Within RPBE ΔSCF on r²SCAN+rVV10 geometries, a surface Co atom (bonded to 9 Co, and to Mo of the adsorbate; 0.2 Å below the adsorbate-free surface's top heavy atom) beside the adsorbed product of the step MoCl4* → MoCl3* + Cl* (earlier: MoCl5 dissociates at its bond to Cl) on bare Co(0001) surface (adsorbed at an areal density of 1.19/nm²) (remark: its lab check passed, but had no case like this; the product may have lower forms; about the mean of a spin-split line) is found to have a ΔBE(Co 2p3/2) vs. the substrate peak of 0.29 eV.

Within PBEsol ΔSCF on r²SCAN+rVV10 geometries, a surface Co atom (bonded to 7 Si, and to Cl of the adsorbate; 0.5 Å below the adsorbate-free surface's top heavy atom) beside adsorbed atomic Cl on uncovered (111) face of CoSi2 with a terminal silicon–cobalt–silicon trilayer (adsorbed at an areal density of 0.91/nm²) (remark: its lab check passed, but had no case like this) is found to have a ΔBE(Co 2p3/2) vs. the substrate peak of -0.31 eV.